Q: What does r2SCAN+rVV10 give for KZnScTe3 in Cmcm?
A: The minimum zinc–tellurium bond distance d_min is 2.62 angstrom, the minimum scandium–tellurium bond distance d_min is 2.95 angstrom and the minimum potassium–tellurium bond distance d_min is 3.53 angstrom.

Q: What does r2SCAN+U give for O7Ti4 in No. 1?
A: The E(VB) − E(VB−1) in the spin channel of the valence-band maximum is 0.02 eV.